rock salt BaO(100) surface was studied in the study of adsorption in HSE06 (starting from r²SCAN's structures), where its F adsorption energy (HSE06) equals 0.62 eV.
Within the study of adsorption in HSE06 (starting from r²SCAN's structures), ordered Ba0.5Sr0.5O2(100) surface in C2/m (slab: large) is found to have a F adsorption energy (HSE06) of 0.761 eV.
Within the study of adsorption in HSE06 (starting from r²SCAN's structures), Ca3Al2O6(001) surface in I4/mmm is found to have a F adsorption energy (HSE06) of 1.61 eV.
The (100) surface of ZnAl2O4 spinel in Fd-3m was studied in the study of adsorption in HSE06 (starting from r²SCAN's structures), where its F adsorption energy (HSE06) equals 1.26 eV.
Within the study of adsorption in HSE06 (starting from r²SCAN's structures), the (01-12) surface of Sc2In4O9 in P-3c1 is found to have a F adsorption energy (HSE06) of 1.15 eV.
Within the study of adsorption in HSE06 (starting from r²SCAN's structures), CaAl2O4(101) surface in P21/m is found to have a F adsorption energy (HSE06) of 1.351 eV.
The (11-1) face of Y2O2(O2) in C2/m was studied in the study of adsorption in HSE06 (starting from r²SCAN's structures), where its F adsorption energy (HSE06) equals 0.84 eV.
ordered Ba0.5Sr0.5HfO3(211) surface in Fm-3m was studied in the study of adsorption in HSE06 (starting from r²SCAN's structures), where its F adsorption energy (HSE06) equals -0.08 eV.